[r²SCAN+U] Ba2MnCrO6 (C2/m): unsigned quadrupole coupling constant (QCC) of Mn = 27.2 MHz, highest-frequency Mn NQR line = 8.13 MHz, electric field gradient (EFG) V_zz at chromium nuclei = -9.17 ×10²¹ V/m², EFG asymmetry parameter η at the Cr site = 0.45, unsigned quadrupole coupling constant (QCC) of Cr = 33.3 MHz, highest-frequency Cr NQR line = 17.2 MHz
[r²SCAN+U] KMoF4 (P-1): conduction-band effective mass = 1.70 m0
[r2SCAN] Ag2Cd3(P2O7)2 (P-1): calculated minimum vertical gap between the valence and conduction bands = 2.57 eV
[r2SCAN] Zr3Ir2AuZn3 (P-62m) (remark: metallic, and in good metals electrons carry most of the heat): bulk-to-shear modulus ratio = 2.63, v_l = 4.58 km/s, transverse elastic wave velocity v_t = 2.30 km/s, Debye-averaged speed of sound = 2.58 km/s, Θ_D = 297 K, minimum phonon thermal conductivity = 0.76 W/(m K)
[r2SCAN] CaMgAuIn (C2/m): N(E_F) with SOC = 0.40 per eV per atom
[r2SCAN] LaY2Pt (Cmcm): electric field gradient (EFG) V_zz at lanthanum nuclei = -9.40 ×10²¹ V/m², EFG asymmetry parameter η at the La site = 0.45, unsigned quadrupole coupling constant (QCC) of La = 46.8 MHz, highest-frequency La NQR line = 9.82 MHz, electric field gradient (EFG) V_zz at yttrium nuclei = 1.80 ×10²¹ V/m², EFG asymmetry parameter η at the Y site = 0.24
[r2SCAN] Ti4InPN2 (P-6m2): shear modulus μ = 114 GPa, modulus of elasticity = 280 GPa, lateral contraction ratio ν = 0.23, ρ_calc = 5.72 g/cm3, bulk modulus = 171 GPa, elastic anisotropy index Aᵁ = 0.05
[r2SCAN] HfTiN (C2/m): elastic stiffness C46 = -39.7 GPa
[r2SCAN] Sr3CaMg8 (R3m): calculated bandgap energy = 0.00 eV
[HSE06] Sr4Ti3TaO12 (Im-3m): largest absolute integrated magnetization in any Ti atomic sphere = 0.19 Bohr magnetons
[r2SCAN] AgMg2WO6 (P1): effective density of states in the valence band at 300 K = 5.6e+19 cm^-3, splitting between the top valence band and the next same-spin band = 0.38 eV, separation of the valence-band edges of the two spin channels = 0.05 eV
[r²SCAN+rVV10] CsNCl (P2_1/c): nearest-neighbour spacing d(N–N) = 1.09 angstrom, Cs–Cl nearest-neighbor distance = 3.40 angstrom
[r2SCAN] AuZnAl (F-43m): L* (CIELAB colour) = 95, a* value = -7, CIE b* = 22, C* = 23
[r2SCAN] Zr2TaMo3 (R-3m): mean imaginary dielectric constant ε₂ due to interband transitions at wavelengths of 800 to 2500 nm = 45
[HSE06] CaIrF6 (C2/m): largest absolute integrated magnetization in any Ir atomic sphere = 0.53 Bohr magnetons
[r²SCAN + spin-orbit coupling] La3ONSe2 (C2/m): spin-splitting energy ΔE (VB) = 0.00 meV, valence-band spin-splitting strength α_v = 0.00 eV Å, spin splitting of the conduction band = 0.00 meV, spin-splitting coefficient α_CB = 0.00 eV Å